{"formula": "tetragonal PbGeC2", "sg": "P-4m2, tetragonal", "case": "neutral lead-site vacancy, supercell size: 32 atoms, reference: pure elements", "xc": "revPBE+D3(BJ)", "remark": "doubtful: it includes the strain energy of another functional's geometry", "formation energy [eV]": 3.86}
{"formula": "CdZn3S3Se", "sg": "P3m1", "case": "neutral Zn vacancy (next to 4 S), under +3% of biaxial strain in the (0001) plane (on the ordered crystal's own axes), 32-atom cell, from the pure elements", "xc": "PET-MAD-S 1.6 (machine-learned potential)", "formation energy [eV]": 4.41}